zirconium(IV) oxide [Pnma] was studied in r2SCAN, where its Zr RMS displacement per axis at 0 K equals 0.032 Å and its O RMS displacement per axis at 0 K equals 0.052 Å. AlCa<sub>3</sub>As<sub>3</sub> [Pnma] was studied in r2SCAN, where its clamped-ion dielectric permittivity ε(∞) equals 8.44, its ionic permittivity equals 8.04, its real part of the refractive index equals 2.91, its n<sub>max</sub> − n<sub>min</sub> equals 0.090, its sub-bandgap reflectance equals 0.238 and its clamped-ion polarisability equals 29.3 Å³ per formula unit. Within r2SCAN, Ru<sub>2</sub>CaGe<sub>2</sub> [I4/mmm] is found to have an intrinsic resistivity at 300 K of 26.0 uOhm cm. Ta4Nb4Ru [I4/mmm] was studied in PBEsol + SOC, where its temperature coefficient of resistivity at 300 K equals 0.36 % per K, its specific electrical resistance at 77 K equals 3.3 uOhm cm, its resistivity of a 8 nm nanowire along the most favorable of the three axes at 300 K equals 20 uOhm cm, its 300 K current-weighted mean free path of conduction electrons equals 4.3 nm, its Drude scattering time τ at 300 K equals 7.1 fs and its Wiedemann–Franz electronic thermal conductivity at 300 K equals 33 W m⁻¹ K⁻¹. Within HSE06 + SOC, conduction electrons in CuLuSrS<sub>3</sub> [Cmcm] is found to have a thermoelectric power at 900 K and a carrier density of 1e+18 cm⁻³ of -568 μV/K, a thermoelectric power at 900 K and a carrier density of 1e+19 cm⁻³ of -371 μV/K and a thermoelectric power at 900 K and a carrier density of 1e+20 cm⁻³ of -184 μV/K. Within HSE06 + SOC, holes in Sr2(NO3)(OH)3 [P-62m] (remark: The holes are so heavy that they may hop rather than move in bands, which the calculation assumes) is found to have a (S²σ/τ)_max at T = 300 K of 16 ×10¹⁰ W/(m K² s), a (S²σ/τ)_max at T = 600 K of 27 ×10¹⁰ W/(m K² s) and a (S²σ/τ)_max at T = 900 K of 33 ×10¹⁰ W/(m K² s). Within HSE06, Sr2Ca2SbAsO [I4mm] is found to have a clamped-ion dielectric permittivity ε(∞) of 6.89, a real part of the refractive index of 2.62, a n<sub>max</sub> − n<sub>min</sub> of 0.088, a sub-bandgap reflectance of 0.201 and a clamped-ion polarisability of 28.7 Å³ per formula unit. Within r2SCAN, Na2SnO3 [C2/c] is found to have a Fröhlich α (electrons) of 1.74, an electron polaron binding energy E<sub>p</sub> of 113 meV, an electron polaron effective mass of 0.49 m_e and a mean LO phonon frequency ω<sub>LO</sub> of 63 meV.